Simulation summary

r2SCAN+U predicts that CrSr2O3 in Immm has a theoretical minimum direct band gap of 1.68 eV.
r2SCAN gives In2Te3 (indium(III) telluride) in Imm2 a formation energy of -0.4 eV/atom. When In2Te3 (ZnS type, F-43m) is measured, the formation enthalpy is -199 kJ/mol, or -0.412 eV/atom (298 K).